Calculated properties

gas-phase electron-impact dissociative ionization e + Be(OH)2 → Be(OH)⁺ + OH + 2e
functional: PBE0-D3(BJ)//ωB97X-D3(BJ)
remark: not checked against measurements
thermochemical reaction threshold ΔE(0 K): 14.01 eV